Calculations on a (001) film of Na2CuInP2 (about 7 Å thick) with PBE yield a conduction band minimum below the vacuum level of 2.11 eV.
Calculations on luzonite-type InGa3N4 with PBE+D3 yield a mixing enthalpy with respect to F-43m InN and F-43m GaN of 45.05 meV per atom.
With r2SCAN, we obtain for the (110) surface of CoTi (Pm-3m) (12.5 Å film) (remark: doubtful) an E_vac − EF of 4.17 eV.
With vdW-DF-cx, we obtain for a neutral vacancy on the As sublattice (8-fold site) in orthorhombic zirconium diarsenide (Pnma) (24-atom supercell) an electronic density of states near the Fermi level (within about 0.4 eV) of 0.247 states/eV per atom.
Calculations on a (11-20)-oriented trigonal PtNiAl3 surface (P3m1) (thickness t = 6.2 Å) with LDA yield an E_vac − EF of 4.86 eV.
With PBEsol, we obtain for a (100) film of HfSi (about 14 Å thick) a lattice parameter along the a axis of 3.759 angstrom, a unit-cell parameter b of 5.201 angstrom, a mean nearest-neighbor separation of 2.546 angstrom and a vertical height h between the lowest and highest atoms of 12.02 angstrom.
With LDA+U, we obtain for Co substituting for Cr in CuCrGe2O6 (R3) (1 in 4) a calculated widest band gap in the vicinity of the Fermi level of 1.011 eV and a calculated ε(lowest unoccupied) − ε(highest occupied) of 0.000 eV.
With BLYP, we obtain for trigonal PtPdSi (P31m) an electronic density of states near the Fermi level (within about 0.4 eV) of 0.203 states/eV per atom.
Calculations on a (10-10)-oriented hexagonal IrCo surface (P6_3/mmc) (thickness t = 4.6 Å) with PBE (remark: not the ground state) yield a specific surface energy of 2.23 J/m2.
With PBEsol, we obtain for a (1 0 0)-oriented orthorhombic Hf4CN surface (Cmmm) (thickness t = 11.3 Å) an electronic density of states near the Fermi level (within about 0.2 eV) of 0.655 states/eV per atom.
With PBE+D3(BJ), we obtain for a neutral vacancy on the Mo sublattice in hexagonal MoVS4 (P-6m2) (24-atom supercell) (remark: doubtful) a net spin magnetisation per cell of 2.314 Bohr magnetons.
With PBEsol+U, we obtain for a slab model of the (11-20) surface of NaCrSe2 (thickness t ≈ 8 Å (ordered-cell indices)) a largest local magnetic moment (spin contribution) of 3.565 Bohr magnetons.